Computed values

* Cu₄TiS₄ (I-42m), valence-band holes: r²SCAN + spin-orbit coupling absolute Seebeck coefficient S(T = 900 K) at doping level N = 1e+18 cm⁻³ 833 uV/K, absolute Seebeck coefficient S(T = 900 K) at doping level N = 1e+19 cm⁻³ 643 uV/K, absolute Seebeck coefficient S(T = 900 K) at doping level N = 1e+20 cm⁻³ 445 uV/K, absolute Seebeck coefficient S(T = 900 K) at doping level N = 1e+21 cm⁻³ 251 uV/K